DFT results

At the one-shot HSE06 on r2SCAN+rVV10 orbitals and geometries level, a vacuum-separated ZrO2 (011) slab containing 8 cation planes and constructed from the non-centrosymmetric orthorhombic structure (space group Pca2_1) (polar axis along c, 1 NH3 adsorbed on each surface per 38 Å² cell) (remark: not checked against measurements; includes the effect of the field from its faces' net charge; it may have no barrier to the lower form; only metastable) shows an excess energy per surface area (mean of both faces, relative to the crystal and free NH3 at 0 K) of 1.112 J/m² and an energy relative to the bulk monoclinic (P21/c) phase and free NH3 at 0 K of 390.5 meV per cation.
According to HSE06-D3(BJ)//r2SCAN+rVV10, the reaction SiH3* + H* → SiH2* + H2(g) (elimination from an adsorbed fragment; the group's H leaves with the other site's H) at the two atoms of one dimer (Si-SiH3 and Si-H) on otherwise H-covered Si(001)-2×1 (2.36 nm² cell) (remark: not checked against measurements) has a reaction energy (to the separated products, at the best site found) of 1.44 eV.
According to RPBE ΔSCF on r2SCAN+rVV10 geometries, an O atom (bonded to H and C; donating an H bond to O) of intact adsorbed acetic acid on O-covered Mo(110) (0.50 ML, threefold sites, 2×1) (coverage 0.89 × 10¹⁴ cm⁻²) (remark: not checked against measurements) has a core-level O 1s binding-energy shift (relative to O bonded to H and C in gaseous AcOH, after adding the adsorbate-free surface's work function) of -1.75 eV.
According to r2SCAN ΔSCF on r2SCAN+rVV10 geometries, a surface Ru atom (bonded to 9 Ru, and to N and Si of the adsorbate; level with the adsorbate-free surface's top heavy atom) beside reacted trisilylamine (split into H6NSi3 (on Ru) and 3 × H (on Ru)) on bare Ru(0001) (coverage 0.99 per nm²) (remark: its lab check passed, but had no case like this; other products may be lower) has a core-level Ru 3d5/2 binding energy (from the Fermi level, calibrated to one measured line) of 279.93 eV, a core-level Ru 3d5/2 binding-energy shift (relative to the substrate's own line) of -0.07 eV, an initial-state part of the Ru 3d5/2 shift (relative to the substrate's own line) of -0.09 eV and a final-state (screening) part of the Ru 3d5/2 shift (relative to the substrate's own line) of 0.02 eV.
According to harmonic transition-state theory on optB88-vdW//rev-vdW-DF2, CCHCHCCO* dissociation into CCHCHC* and CO* on Rh(211) (remark: the same calculation in rev-vdW-DF2 missed its lab check on barriers) has a log10 of the forward rate constant in s⁻¹ (200 °C) of 6.9, a log10 of the forward rate constant in s⁻¹ (300 °C) of 8.0, a log10 of the forward rate constant in s⁻¹ (400 °C) of 8.8 and a log10 of the backward rate constant in s⁻¹ (300 °C, per site at unit coverages) of -0.9.
At the HSE06 ΔSCF on r2SCAN+rVV10 geometries level, a surface Si atom (bonded to O and 2 C, and to O of the adsorbate; 1.3 Å below the adsorbate-free surface's top heavy atom) beside reacted hexafluoroacetylacetone (enol) (turned into C6H5F6O2 (with CH3 from the slab, on Si)) on TMS-functionalized α-cristobalite SiO2(101) with 2.4 O-TMS and 2.4 OH per nm² (coverage 0.61 × 10¹⁴ cm⁻²) (remark: its lab check passed, but had no case like this; one of several forms of this termination; other products may be lower) shows a core-level Si 2p3/2 binding energy (from the vacuum level of the adsorbate-free surface, calibrated to one measured line) of 106.64 eV and a core-level Si 2p3/2 binding-energy shift (relative to the substrate's own line) of -1.23 eV.
At the DFT-PBEsol level, a Fe-on-Ge substitution (Fe_Ge) in zincblende Ge0.5Si0.5 (ordered structure, charge state -1, 1 unpaired electron) (remark: rough, as its electronic state depends on the k-points) shows a distance from Fe to Si (the nearest Si) of 2.21 Å, a stretching force constant between Fe and Si (the nearest Si) of 10.0 eV/Å², a distance from Fe to Si (the 2nd to 4th nearest Si) of 2.22 Å and a stretching force constant between Fe and Si (the 2nd to 4th nearest Si) of 8.8 eV/Å².
According to HSE06 on r2SCAN geometries, an O atom (neighbours Ga at 1.95 Å (which has 4 O), Zn at 2.05 Å (4 O), Ga at 2.14 Å (3 O), Ga at 2.19 Å (5 O); 2.92 Å from the defect) at an O vacancy (charge 0; the missing O was bonded to 2 Ga and 1 Zn; nearest metals Ga at 1.5 Å, Ga at 1.8 Å, Ga at 3.2 Å, Zn at 3.3 Å and Zn at 3.4 Å) in amorphous indium gallium zinc oxide with an atomic ratio of In:Ga:Zn = 1:1:2 (remark: such values missed their lab check; a learned potential made the glass; includes a lasting rearrangement of the glass; the sign means little, as η is near 1) has a quadrupole coupling C_Q of ¹⁷O of -1.73 MHz and a field-gradient asymmetry η of 0.89.
According to DFT-r2SCAN, Ru on Ti's site in amorphous Ti42Si8N50 (mean over sites) (remark: not checked against measurements; a learned potential made the glass) has a substitution energy (against bulk Ru and bulk Ti) of 2.75 eV.
According to r2SCAN ΔSCF, a pair made of the O self-interstitial and the O self-interstitial (O_i–O_i) in monoclinic hafnium oxide in P2_1/c (charge +2, atom: Hf with 8 O at 2.05 to 2.29 Å, 2.3 Å from the defect) (remark: such values missed their lab check, which had only other elements; the frozen core may make Hf's shifts 10 to 20% too large) has a core-level Hf 4f binding-energy shift (relative to the perfect crystal) of 0.75 eV, an initial-state part of the Hf 4f shift (relative to the perfect crystal) of 0.77 eV and a final-state (screening) part of the Hf 4f shift (relative to the perfect crystal) of -0.02 eV.
At the HSE06 on r2SCAN+rVV10 geometries level, wurtzite-structure AlN with 16.7% of its cation sites occupied by Y ((0001)-oriented film at +1% epitaxial strain, biaxial, one Al40Y8N48 special quasirandom structure, uniform switching through the hexagonal layered (h-BN-type) phase) shows a computed band gap (at the transition state) of 3.19 eV.
According to DD-r2SCAN, a pair made of an O-on-C substitution and a P-on-Si substitution (O_C–P_Si) in zincblende silicon carbide (lowest-energy configuration for each charge state) (remark: the pair may not be bound; not checked against measurements) has a relaxation volume (charge +3, Fermi level at the valence band top) of -1.7 Å³, a relaxation volume (charge +3, Fermi level at the conduction band bottom) of -2.6 Å³, a slope of the formation energy with tensile biaxial strain in the (001) plane (charge +3, Fermi level at the valence band top) of 34 meV/%, a slope of the formation energy with tensile strain under uniaxial stress along [110] (charge +3, Fermi level at the valence band top, minimum over orientations) of -27 meV/% and a slope of the formation energy with tensile strain under uniaxial stress along [110] (charge +3, Fermi level at the valence band top, maximum over orientations) of 62 meV/%.
According to transition-state theory on optB88-vdW//r2SCAN+rVV10, the reaction PH3 → PH2* + H* on non-crystalline Al2O3 with 7.2 surface OH groups per square nanometer (at a gas pressure of 10 Pa, in a 1.11 nm² simulation cell) (remark: r2SCAN+rVV10 missed its lab check on sticking probabilities; includes a surface proton's move; one patch of a glass that a learned potential made; the product can fall back, so it assumes a further step that takes 1 s; the slab has a lower form; with estimated vibrations) has a log10 of the net rate per site in s⁻¹, ignoring competing reactions (150 °C) of -26.8, a log10 of the net rate per site in s⁻¹, ignoring competing reactions (250 °C) of -23.8, a log10 of the net rate per site in s⁻¹, ignoring competing reactions (350 °C) of -21.7 and a log10 of the net rate per site in s⁻¹, ignoring competing reactions (450 °C) of -20.1.
At the scalar-relativistic PBE0 level, a pair of neutral F and Al atoms in vacuum (zero of energy at infinitely separated atoms, lowest electronic state obtained) (remark: not checked against measurements) shows an interaction energy (0.35 Å apart) of 814.4 eV, an interaction energy (0.4 Å apart) of 572.9 eV, an interaction energy (0.45 Å apart) of 414.5 eV, an interaction energy (0.5 Å apart) of 308.4 eV, an interaction energy (0.6 Å apart) of 185.3 eV and an interaction energy (0.7 Å apart) of 122.0 eV.
According to r2SCAN+rVV10//rev-vdW-DF2, SiH3CH3_ads → SiH2CH3_ads + H_ads on silicon-terminated TiSi2(111) with the C54 structure (remark: not checked against measurements) has a reaction energy (each species adsorbed separately) of -0.41 eV.
At the rev-vdW-DF2 on r2SCAN+rVV10 geometries level, unsupported single-layer h-BN containing one N monovacancy (V_N) with a single Se atom on it (the relaxed defect's two sides differ, and one is called the upper, where it lands from below) shows a net spin moment of 1 μB.